r2SCAN+rVV10 gives polar orthorhombic (Pca21) ZrO2 with Si on 3.12% of the cation sites and Sn on 3.12% of the cation sites (stress-free, one quasi-random Zr30SiSnO64 cell) a mean Born effective charge of Si of 4.38 e, a mean Born effective charge of Zr of 5.35 e, a mean Born effective charge of Sn of 4.55 e and a mean Born effective charge of O of -2.65 e.